Computed values

ordered Zn0.75Cd0.25Te (Amm2, No. 38)
functional: r2SCAN
highest zone-center phonon frequency of the computed cell: 184.3 cm⁻¹
mixing enthalpy with respect to P42/mnm ZnTe and P42/mnm CdTe: 12.56 meV/atom

Zn4SSe2Te (Pmm2, No. 25)
functional: r2SCAN
highest zone-center phonon frequency of the computed cell: 300.1 cm⁻¹

gadolinium orthogallate (C2/m, No. 12)
functional: SevenNet-0 (machine-learned potential)
highest zone-center phonon frequency of the computed cell: 657.2 cm⁻¹

MgCdTeS (Cm, No. 8)
functional: r2SCAN
highest zone-center phonon frequency of the computed cell: 337.5 cm⁻¹
mixing enthalpy with respect to Cm MgCdS2 and Cm MgCdTe2: 12.62 meV/atom

Rb2MnI4 (I4/mmm), -0.75% biaxial strain in the (001) plane
functional: MACE-MPA-0 (machine-learned potential)
highest zone-center phonon frequency of the computed cell: 148.7 cm⁻¹
E_strain: 0.499 meV/atom
avg. in-plane stress (+ = tension): -0.240 GPa

Ir5Co (P4/mmm, No. 123)
functional: PET-OMat-S (machine-learned potential)
highest zone-center phonon frequency of the computed cell: 240.1 cm⁻¹

Co2CuAl2 (Cm, No. 8)
functional: PET-OMat-S (machine-learned potential)
highest zone-center phonon frequency of the computed cell: 428.7 cm⁻¹

Ca2SnSe3 (Immm, No. 71)
functional: PBEsol
highest zone-center phonon frequency of the computed cell: 219.2 cm⁻¹

RbCdYBrCl5 (P1, No. 1)
functional: HSE06
highest zone-center phonon frequency of the computed cell: 255.9 cm⁻¹
mixing enthalpy with respect to P312 RbCdYBr6 and P312 RbCdYCl6: -0.294 meV/atom

NiPtAu2 (P2/m)
functional: EAM (force field)
highest zone-center phonon frequency of the computed cell: 186.2 cm⁻¹
mixing enthalpy with respect to R-3m PtAu and R-3m NiAu: -15.14 meV/atom

B1 magnesium selenide
functional: LDA
highest zone-center phonon frequency of the computed cell: 334.0 cm⁻¹

tungsten digermanide (P6222, No. 180)
functional: HISS
highest zone-center phonon frequency of the computed cell: 269.5 cm⁻¹

BaTaNbF6 (P312, No. 149)
functional: HSE06
highest zone-center phonon frequency of the computed cell: 510.3 cm⁻¹
mixing enthalpy with respect to P-31m BaTa2F6 and P-31m BaNb2F6: -4.785 meV/atom

CdZn2S3 (Cc)
functional: Stillinger-Weber (force field)
highest zone-center phonon frequency of the computed cell: 464.1 cm⁻¹

Hf2SnPbO8 (C2, No. 5)
functional: r2SCAN
highest zone-center phonon frequency of the computed cell: 705.2 cm⁻¹
mixing enthalpy with respect to C2/c HfSnO4 and C2/c HfPbO4: 7.831 meV/atom

cubic gallium(III) phosphide
functional: PBEsol
highest zone-center phonon frequency of the computed cell: 356.8 cm⁻¹